First-principles data

With BEEF-vdW, we obtain for a (100) surface slab of TiCoPtGa (approximately 10 Å thick, with Pb on the outermost Ga sites) a density of states within about 0.2 eV of the Fermi level of 0.843 states/eV per atom.

With DFT (PBEsol), we obtain for CaPdBi(110) [F4̄3m] (4.7-Å-thick slab) a density of states within about 0.2 eV of the Fermi level of 0.763 states/eV per atom.